First-principles data

Crystal & Space group & Case & Theory & Result \\
\hline
TiCrC & R3m & (11-20) surface, 8.9 Å film & DFT (r2SCAN) & specific surface energy 2.9 J/m² \\
CuAl2-type AgIn$_2$ & - & Ca incorporated on the In sublattice, 1 in 16 & r²SCAN+SOC & N(E) within ~0.4 eV of E$_F$ 0.364 states/eV per atom \\